Simulation summary

compound, space group, case, theory, remark, result, measured
Ag₂BeSiS₄, "I-4, #82", Be antisite on the Si site, r²SCAN with HSE06 band edges, further charges may be stable, number of unpaired electrons (q = +1) 1; number of unpaired electrons (q = -1) 1; number of unpaired electrons (q = -2) 0.00, -
GaVO4, Cmcm, Ga on V's site, r²SCAN with HSE06 band edges, -, "zero-phonon transition energy for hole capture by the q = -2 defect 2.47 eV; Franck–Condon relaxation energy on hole trapping by the -2 charge state 0.59 eV; average phonon energy ⟨ħω⟩ for hole trapping at a defect of charge -2 63 meV; lower-bound Huang-Rhys factor for capture of a hole by the defect with charge -2 9.4; ΔEb (classical, nonradiative hole capture, q = -2) 1.49 eV; free-to-bound emission peak (radiative hole capture, initial q = -2) 1.88 eV", -
KMnF4·H2O, C2/c, "(11-1) surface, ending in H over K, from the bulk band edges", r²SCAN+U, -, ionization potential 6.0 eV, -
bixbyite yttrium(III) oxide, -, complex of Hf at the Y position and an Y monovacancy, HSE06 hybrid DFT, the host may rearrange around Hf_Y–v_Y(+2); shallow levels aren't counted, max. stable charge state 2 e, -
Al5C3N, P63mc, "P on C's site, site 2a at 0 0 0.35, in the growth that favours it most", r²SCAN with HSE06 band edges, -, defect formation energy E^f for a mid-gap Fermi level 1.67 eV, -
AgGaSiSe₄, "I-4, #82", Eu at the Ag position, r²SCAN+rVV10 with HSE06 band edges, -, "zero-phonon transition energy for hole capture by the q = -1 defect 1.81 eV; Franck–Condon relaxation energy on hole trapping by the -1 charge state 0.59 eV; average phonon energy ⟨ħω⟩ for hole trapping at a defect of charge -1 18 meV; lower-bound Huang-Rhys factor for capture of a hole by the defect with charge -1 32.4; ΔEb (classical, nonradiative hole capture, q = -1) 0.63 eV; free-to-bound emission peak (radiative hole capture, initial q = -1) 1.22 eV", -
zirconium silicon sulfide (ZrSiS), "P4/nmm, #129", "Si–Zr antisite pair, charge: 0", r2SCAN meta-GGA, -, energy required to interchange two atoms on nearby lattice sites 5.16 eV, -
metallic silver (Ag), -, diffusion of Ag-site Ga via Ag vacancies, r2SCAN meta-GGA, -, barrier to long-range migration in three dimensions 0.50 eV; highest solute-jump saddle-point energy Esp 0.32 eV; diffusivity activation energy EA 1.26 eV; vacancy formation energy 0.86 eV; vacancy–solute binding energy (positive values indicate attraction) 0.10 eV, "Ag (phase not stated): activation energy of diffusion = 38.9 kcal/mol, or 1.69 eV (for Ga, 873 to 1213 K, interdiffusion, 1.9-9.5 at.% Ga)"
AgBiP2Se6, R-3, "I on Se's site, site 18f at 0.0 0.37 0.63, in the growth that favours it most", r²SCAN+rVV10 with HSE06 band edges, further charges may be stable, defect formation energy E^f for a mid-gap Fermi level 1.81 eV, -
alpha-aluminium oxide, -, complex of Ge at the Al position and Hf at the Al position, r2SCAN meta-GGA, -, transition level ε(2+/0) measured from the VBM 3.90 eV; acceptor ionization energy (0/−) 5.93 eV; transition level ε(−/2−) measured from the VBM 6.23 eV, -
(10-12) 1T-vanadium(IV) sulfide surface, -, "outermost layer S, subsurface V", r²SCAN+rVV10, -, displacement of surface sulfur atoms away from the middle of the slab -0.22 Å, -
(101) SrPdGa₃ surface, "Cmcm, #63", "outermost layer Ga, subsurface SrPdGa", r2SCAN meta-GGA, -, displacement of surface gallium atoms away from the middle of the slab -0.05 Å, -
CoAl₀.₂₃₃Zr₀.₇₆₇, "Pm-3m, #221", chemically disordered alloy, r2SCAN meta-GGA, -, alloy mixing energy E_mix 23.2 meV atom⁻¹; alloy interaction parameter 0.260 eV per shared site; net spin moment ms 0.40 μ_B/atom; calculated density 7.28 g/cc; relative excess volume V^E/V_Vegard 1.3 %, -
ZnGa₂GeN₄, "I-42m, #121", "Mg at the Ga position, in equilibrium with the host's decomposition products", r²SCAN with HSE06 band edges, further charges may be stable, defect formation energy of the 0 charge state for EF at the valence band edge 2.41 eV; defect formation energy of the -1 charge state for EF at the valence band edge 2.76 eV, -
(110) orthorhombic monopotassium phosphate surface, -, "outermost layer H, subsurface HO₂", r2SCAN meta-GGA, -, energy of occupied surface states above the valence band maximum 0.36 eV; unoccupied surface-state position below the conduction band edge 0.13 eV; directionally averaged tensile surface stress 0.1 N/m, -
SrCaSn, Pnma, "interstitial Sn, in the growth that favours it most", r²SCAN with HSE06 band edges, -, defect formation energy of the -2 charge state for EF at the valence band edge 3.35 eV, -